Calculated properties

- Mo₃Si₄U₂ (No. 14), (0 0 1) slab, terminated by Mo over U and, on the other side, terminated by U over 2 Si: r²SCAN mean surface energy 2.08 J/m², mean tensile surface stress averaged over directions 2.4 N/m
- Se₅Zr (No. 63): r²SCAN+rVV10 shortest contact between layers 3.94 Å
- BiInSe₃ (No. 36), bismuth vacancy: HSE transition level above valence band (+1/-3) 0.79 eV, transition level below conduction band (+1/-3) 0.70 eV
- GaNbO₄ (gallium niobate) (No. 13), neutral niobium vacancy, niobium chemical potential at its upper limit: r²SCAN unrelaxed formation energy 18.22 eV, change of net moment 1 μB
- AgInSTe (No. 9), (0 1 0) slab, terminated by Ag over InTeS, from the bulk band edges: r²SCAN+rVV10 ionization energy 5.5 eV
- O-form diphosphorus pentoxide, sulfur substitutional on oxygen, Wyckoff site 16b, x = 0.08, y = 0.31, z = 0.02: r²SCAN with HSE06 band edges (remark: further charges may be stable) transition level above valence band (+2/+1) 1.23 eV, transition level below conduction band (+2/+1) 6.39 eV, transition level above valence band (+1/0) 1.87 eV, transition level below conduction band (+1/0) 5.75 eV
- ScInO3 (R-3), interstitial H: HSE transition level above valence band (+1/-1) 4.19 eV, transition level below conduction band (+1/-1) 0.68 eV
- Ge(TeO3)2 (P21/c), Sb on Te's site: HSE transition level above valence band (+3/+1) 0.71 eV, transition level below conduction band (+3/+1) 4.67 eV, transition level above valence band (+1/0) 0.89 eV, transition level below conduction band (+1/0) 4.49 eV, transition level above valence band (0/-1) 1.75 eV, transition level below conduction band (0/-1) 3.63 eV
- Ba₃Bi₂CaO₉ (No. 164), (011̄2) slab, terminated by a half-occupied layer of O over BaBi, from the bulk band edges: HSE electron affinity 5.0 eV
- Nb₂O₈ZnZr (No. 3), interstitial hydrogen atom: r²SCAN with HSE06 band edges emission width at 300 K (hole capture at charge 0) 0.66 eV
- PdSnU (No. 194), (112̄0) slab, terminated by PdSnU over PdSnU: r²SCAN moment within spheres of topmost atoms (U) 2.71 μB
- AlBCu₂S₄ (No. 82), aluminum on the copper site, 2a site, fractional coordinates 0, 0, 0, growth limit where the defect forms most readily: r²SCAN with HSE06 band edges (remark: further charges may be stable) formation energy with Fermi level at valence band top (charge +2) 0.25 eV, formation energy with Fermi level at valence band top (charge +1) 2.35 eV, formation energy with Fermi level at valence band top (charge 0) 3.97 eV, formation energy with Fermi level at valence band top (charge -1) 6.75 eV, formation energy with Fermi level at valence band top (charge -2) 9.50 eV, formation energy with Fermi level at valence band top (charge -3) 13.43 eV
- La₂Si₄Y₃ (No. 14), (0 0 1) slab, terminated by La over 2 Si: r²SCAN work function 3.2 eV
- BeCu₂GeTe₄ (No. 82), (1 1 0) slab, terminated by CuGeTe₂ over CuBeTe₂, from the bulk band edges: HSE ionization energy 5.2 eV
- hexagonal La2O3 (P-3m1), vacancy of O next to a vacancy of O: r²SCAN (remark: v_O–v_O(+4) may not be converged) binding energy (positive if they attract) (v_O(+2) + v_O(+2) → v_O–v_O(+4)) -0.84 eV
- zinc-blende GaP (F-43m), N on P's site next to a vacancy of Ga: r²SCAN (remark: N_P–v_Ga can rearrange into a lower defect) lowest energy found relative to the nearest pair (charge -3, 4.52 Å apart) 0.54 eV